Simulation summary

[DFT-r2SCAN] CrRh2 (I41/amd), (001) surface, 16.9 Å film (remark: doubtful): work function φ = 4.7 eV
[r2SCAN+D3(BJ)] (110)-oriented NaCl-type ScSe surface, slab thickness = 21.0 Å: work function φ = 3.1 eV
[HSEsol] (110)-oriented monoclinic Rh3Cu7 surface (C2/m, No. 12), slab thickness = 14.1 Å: work function φ = 4.7 eV
[DFT-r2SCAN] (11-20)-oriented rhombohedral La3Pd2Ag surface (R-3c, No. 167), slab thickness = 7.7 Å (remark: doubtful: the cells may differ in a second way, such as a distortion that only some of them made, so their differences needn't come from the stated change): work function φ = 2.8 eV